- (110)-oriented tetragonal ordered Cs$_{0.5}$Rb$_{0.5}$Cl surface (P4/mmm, no. 123), 10.1 Å thin film: HSE06@PBE computed energy band gap 5.8 eV
- monoclinic magnesium metavanadate (C2/m, no. 12): DFT-PBEsol computed energy band gap 2.5 eV